Simulation summary

## trigonal Mg<sub>2</sub>PbCl<sub>6</sub> in P-31m, #162
r²SCAN results
second-order elastic constant C<sub>33</sub>: 46.85 GPa
second-order elastic constant C<sub>44</sub>: 20.38 GPa
Poisson's ratio (Hill): 0.318
longitudinal acoustic velocity (polycrystalline average): 4.197 km/s
polycrystalline shear wave velocity: 2.166 km/s
Debye characteristic temperature from elastic data: 246.7 K

## trigonal LiNiO<sub>6</sub>I in P312, #149
LDA+U results
second-order elastic constant C<sub>33</sub>: 97.92 GPa
second-order elastic constant C<sub>44</sub>: 21.38 GPa
Poisson's ratio (Hill): 0.288

## tetragonal RuIr<sub>6</sub>Ni in P4/mmm, #123
r²SCAN results
second-order elastic constant C<sub>33</sub>: 570.5 GPa
second-order elastic constant C<sub>44</sub>: 239.4 GPa
Poisson's ratio (Hill): 0.249
longitudinal acoustic velocity (polycrystalline average): 5.650 km/s
polycrystalline shear wave velocity: 3.268 km/s
Debye characteristic temperature from elastic data: 451.0 K

## trigonal FrRbNaSb in P-3m1, #164
r²SCAN results
second-order elastic constant C<sub>33</sub>: 12.10 GPa
second-order elastic constant C<sub>44</sub>: 7.70 GPa
Poisson's ratio (Hill): 0.244
longitudinal acoustic velocity (polycrystalline average): 2.239 km/s
polycrystalline shear wave velocity: 1.302 km/s
Debye characteristic temperature from elastic data: 120.6 K